HSE06@PBE gives a 2D slab of 2H-PbI$_{2}$ (1 ML) an ionization potential of 6.78 eV.